Computed values

TASK run on Pd3AuSb8 (R-3, No. 148), Pb substituting for Sb (Pb_{Sb}) (next to 1 Au, 2 Pd and 1 Sb), substituted fraction x = 1/16 finished: electronic DOS in a window of about ±0.4 eV centered on the Fermi energy = 0.303 states/eV per atom
r2SCAN+SOC run on SrMgPt2Si2 (P-3m1, No. 164), neutral Si monovacancy (V_{Si}), supercell size: 54 atoms finished: electronic DOS in a window of about ±0.4 eV centered on the Fermi energy = 0.375 states/eV per atom
GGA-PBEsol run on LaCu3Ni2 (P6/mmm, No. 191) finished: electronic DOS in a window of about ±0.4 eV centered on the Fermi energy = 0.423 states/eV per atom
SG4 run on Sc3RhPd2Ga3 (P-62m, No. 189), neutral H at an interstitial site (H_{i}), supercell size: 27 atoms finished: electronic DOS in a window of about ±0.4 eV centered on the Fermi energy = 0.632 states/eV per atom
GGA-PBEsol run on Ti7Co6 (R-3m, No. 166), neutral O at an interstitial site (O_{i}), supercell size: 52 atoms finished: electronic DOS in a window of about ±0.4 eV centered on the Fermi energy = 1.091 states/eV per atom
N12 run on TaRu5Al4 (P4/mmm), Ir substituting for Ru (next to 4 Al, 6 Ru and 4 Ta), 1 in 20 finished: electronic DOS in a window of about ±0.4 eV centered on the Fermi energy = 0.565 states/eV per atom
AM05 run on Ti3VO8 (C222) finished: electronic DOS in a window of about ±0.4 eV centered on the Fermi energy = 0.325 states/eV per atom, spin polarization ratio near the Fermi energy = 81.75 %, max. atomic spin moment ms = 0.828 Bohr magnetons
GFN1-xTB (tight binding) run on NbSe2 (P63/mmc, No. 194) (remark: doubtful: it relaxed to a cell whose proportions differ from the given one's by over 8%) finished: electronic DOS in a window of about ±0.4 eV centered on the Fermi energy = 1.008 states/eV per atom